WC-type niobium(III) nitride, uniaxial strain ∥ [0001]: -0.5% by WC → density of states within about 0.2 eV of the Fermi level 0.122 states/eV per atom
NbSSe, two-dimensional crystal, biaxial strain ε_∥ = +0.5% by DFT (PBE) → density of states within about 0.2 eV of the Fermi level 0.945 states/eV per atom, energy relative to the unstrained cell 0.586 meV/atom, mean in-plane stress, positive in tension 0.639 N/m
MnFe2 (space group No. 164), +1.5% biaxial (10-10) strain at constant perpendicular cell length by DFT (PBE) → density of states within about 0.2 eV of the Fermi level 1.224 states/eV per atom, mean Fermi velocity 2.704 10⁵ m/s, spin polarisation near the Fermi level 54.60 %, largest spin moment on one atom 2.139 μB, energy relative to the unstrained cell 7.776 meV/atom, mean in-plane stress, positive in tension 7.254 GPa
ZrNbTa2Si2 (space group No. 38), under 6 GPa pressure by DFT (r2SCAN) → density of states within about 0.2 eV of the Fermi level 0.629 states/eV per atom
Sn2Si3C4Ge (space group No. 156), -2.25% (0001) biaxial strain by DFT (PBEsol) → density of states within about 0.2 eV of the Fermi level 0.145 states/eV per atom
AgCuAu2Sn2 (space group No. 71) by vdW-DF-cx (remark: doubtful: it relaxed to a cell whose proportions differ from the given one's by over 8%) → density of states within about 0.2 eV of the Fermi level 0.321 states/eV per atom
Cu (space group Fm-3m), +1.6% uniaxial strain along [110] by DFT (r2SCAN) → density of states within about 0.2 eV of the Fermi level 0.283 states/eV per atom, mean Fermi velocity 11.51 10⁵ m/s, energy relative to the unstrained cell 0.960 meV/atom, uniaxial stress, positive in tension 1.808 GPa
CsBiO3 (space group Pm-3m), -2.4% uniaxial strain along [001] by revPBE+D3(BJ) (remark: doubtful) → density of states within about 0.2 eV of the Fermi level 0.559 states/eV per atom
BaCu2As2 (space group No. 139) by DFT (PBEsol) → density of states within about 0.2 eV of the Fermi level 0.470 states/eV per atom
ordered Hf0.25Ti0.75Si (space group No. 6), uniaxial strain ∥ [010]: +1% by DFT (PBE) → density of states within about 0.2 eV of the Fermi level 0.296 states/eV per atom, energy relative to the unstrained cell 0.841 meV/atom, uniaxial stress, positive in tension 1.974 GPa
LiAg3 (space group Cmmm) by RPBE+SOC → density of states within about 0.2 eV of the Fermi level 0.303 states/eV per atom, mean Fermi velocity 10.68 10⁵ m/s
Co2Ni2SiGe3 (space group No. 6), +0.8% (001) biaxial strain by DFT (r2SCAN) → density of states within about 0.2 eV of the Fermi level 0.330 states/eV per atom
Ga3AsSb2 (space group P3m1), +3.6% uniaxial strain along [1-100], other dimensions held by DFT (LDA) → density of states within about 0.2 eV of the Fermi level 0.034 states/eV per atom, energy relative to the unstrained cell 11.04 meV/atom, uniaxial stress, positive in tension 3.693 GPa
PtPdGe2 (space group Pmc21), +2% uniaxial strain along [001] by DFT (PBEsol) → density of states within about 0.2 eV of the Fermi level 0.271 states/eV per atom, energy relative to the unstrained cell 2.177 meV/atom, uniaxial stress, positive in tension 2.243 GPa
hexagonal trirubidium arsenide by DFT (PBE) (remark: doubtful) → density of states within about 0.2 eV of the Fermi level 0.094 states/eV per atom
FeCo3 (space group No. 65), +2.25% uniaxial deformation along [001], cell otherwise fixed by DFT (PBEsol) → density of states within about 0.2 eV of the Fermi level 1.056 states/eV per atom, mean Fermi velocity 2.971 10⁵ m/s, spin polarisation near the Fermi level -63.29 %, largest spin moment on one atom 2.484 μB, energy relative to the unstrained cell 5.822 meV/atom, uniaxial stress, positive in tension 8.137 GPa